First-principles data

Task: estimate the scalar-relativistic r²SCAN result for an isolated Cr⁰–Hg⁰ atom pair (head-on impact, CM-frame energies, lowest electronic state obtained) (remark: not checked against measurements).
Answer: distance of closest approach (at 1000 eV) 0.651 Å and distance of closest approach (at 3000 eV) 0.4683 Å

Q: What does transition-state theory on r²SCAN+rVV10 give for the reaction Hf(NMe2)4 → C8H23HfN4* + H* (by C-H scission; Hf(NMe2)4 = tetrakis(dimethylamido)hafnium) at a full inhibitor layer of benzenethiol (bound by PhSH → C6H5* + S* + ½ H2; 2.0 per nm²) on bare W(110) (1.48 nm² cell, gas at 10 Pa) (remark: not checked against measurements; a product has no bond to the surface, and might desorb; an unconfirmed saddle; assumes that the H is carried off; with estimated vibrations)?
A: The log10 of the net rate per site in s⁻¹, ignoring competing reactions (150 °C) is 0.4, the log10 of the net rate per site in s⁻¹, ignoring competing reactions (250 °C) is -1.0 and the log10 of the net rate per site in s⁻¹, ignoring competing reactions (350 °C) is -1.9.

Task: estimate the HISS result for interstitial O in amorphous In-Ga-Zn oxide (In:Ga:Zn = 4:1:1) (at a site where it rests at charge 0 as a peroxide ion, with O bonded to Zn at 2.01 Å, In at 2.21 Å, In at 2.65 Å, and O bonded to In at 2.20 Å, In at 2.26 Å) (remark: a learned potential made the glass; not checked against measurements, and a related check on crystals missed; a single hole may be bound too weakly; one site in one model; includes a lasting rearrangement of the glass).
Answer: effective correlation energy U -1.02 eV

Q: What does r²SCAN on r²SCAN+rVV10 geometries give for a surface Hf atom (bonded to 7 O, and to F of the adsorbate; 4.4 Å below the adsorbate-free surface's top heavy atom; one of 2 alike) beside reacted XeF2 (split into Xe (with no bond to the surface) and 2 × F (on Hf)) on a-HfO2 functionalized with OH at 6.7 groups/nm² (adsorption density 0.84 nm⁻²) (remark: one small patch, and a learned potential made the glass; other products may be lower)?
A: The Bader charge of Hf (ground state) is 2.62 e, the Bader charge of Hf (with the core hole, counting its charge) is 2.77 e and the range of the initial-state Hf 4f7/2 shifts over the like atoms (highest less lowest) is 0.17 eV.

Q: What does r²SCAN+rVV10 give for the etch step (*N)2(*NH)SiF + H2O(g) → (*N)2SiF(OH)···*NH2 (H2O adding across the Si-N back bond (to *NH); biaxially strained by +2%) on β-Si3N4(0001) with NH2 and NH coverages of 6.0 and 6.0 nm⁻² (supercell cross-section 1.56 nm²)?
A: The highest occupied level of the slab (before the step, relative to vacuum) is -4.48 eV, the lowest unoccupied level of the slab (before the step, relative to vacuum) is -0.55 eV and the change in the cell's outward dipole (at the transition state, from the surface before the step) is -0.06 e Å.

Q: What does CCSD(T)//PBE0-D3(BJ) give for the gas-phase reaction MoCp(CO)2(NO) → MoCp(CO)2 + NO (remark: not checked against measurements; a ground state's spin is unsure)?
A: The reaction enthalpy at 298 K is 350.6 kJ/mol.

Task: estimate the transition-state theory on r²SCAN+rVV10 result for bis(cyclopentadienyl)ruthenium adsorbed on a full inhibitor layer of ethanol (bound by EtOH → C2H5O* + ½ H2; 4.7 per nm²), less one molecule per cell, on clean (111) facet of Cu (1.48 nm² surface unit cell, gas-phase pressure of 10 Pa) (remark: not checked against measurements; with estimated vibrations).
Answer: log10 of the equilibrium fractional coverage by the intact molecule, ignoring reactions (250 °C) -6.2

Q: What does r2SCAN give for oxygen-vacancy–hydrogen complex near the amorphous SiO2/amorphous InGaZnO4 interface (model no. 2) (3.4 Å from interface 2 on the amorphous InGaZnO4 side) (remark: one site in one model; the passivant doesn't stay bonded at the defect; includes a wider rearrangement of the stack; not checked against measurements)?
A: The binding energy (positive if bound) relative to interstitial H 5.0 Å into the amorphous InGaZnO4 (Fermi level at the CBM of amorphous InGaZnO4) is 0.52 eV.

Task: estimate the transition-state theory on optB88-vdW//r²SCAN+rVV10 result for MoCl5 adsorbed on a full inhibitor layer of (3-aminopropyl)triethoxysilane (bound by APTES + H* → SiC7H18NO2* + C2H6O; 1.4 per nm²), less one molecule per cell, on amorphous SiO2 with 4.1 OH per nm² (1.45 nm² cell) (remark: not checked against measurements; one patch of a glass that a learned potential made; the slab has a lower form; with estimated vibrations).
Answer: Arrhenius activation energy of molecular desorption (400 °C) 1.52 eV, log10 of the rate constant of molecular desorption in s⁻¹ (250 °C) 3.2, log10 of the rate constant of molecular desorption in s⁻¹ (400 °C) 6.5 and log10 of the rate constant of molecular desorption in s⁻¹ (550 °C) 8.6

Q: What does r²SCAN ΔSCF give for an In atom (with a share of the trapped electrons; neighbours O at 2.07, 2.21, 2.29 and 2.32 Å; nearest metal Zn at 2.80 Å; 1.55 Å from the defect) at an O vacancy (charge 0; the missing O was bonded to 2 In and 2 Zn; nearest metals In at 1.6 Å, In at 1.9 Å, Zn at 2.4 Å, Zn at 3.1 Å and Ga at 3.6 Å) in underdense amorphous InGaZnO4 of density 5.53 g/cm³ (remark: not checked against measurements; a learned potential made the glass)?
A: The core-level In 3d binding-energy shift (relative to its element's mean in the defect-free film) is -0.52 eV.

Q: What does ωB97X-D3(BJ) give for gaseous Mo(CO)2 (name: dicarbonylmolybdenum) (remark: a ground state's spin is unsure)?
A: The zero-point energy is 0.434 eV, the lowest harmonic wavenumber is 111 cm-1 and the highest harmonic wavenumber is 2061 cm-1.

Task: estimate the r²SCAN-D4/SMD//B3LYP-D4 result for the aqueous oxidation of the Ga-As bond of Ga(OH)2(H2O)-AsH2 (a cluster model of GaAs) by H2O2 with H3O⁺ (3 further explicit waters, etchant at 1 mol/L, its parts already together, multistep oxidation) (remark: this method missed its lab check; B3LYP-D4 and ωB97M-V disagree, so the saddle may be misplaced; the metal has fewer neighbors than in many solids, so may react far more easily than its film; the metal may hold too few waters; ωB97M-V's barriers on metals are below measured ones).
Answer: Gibbs energy barrier at 25 °C (largest rise from the reactants or any minimum reached first) 62.7 kJ/mol and log10 of the Eyring rate per bond in s⁻¹ (25 °C, 1 mol/L of preassociated etchant) 1.8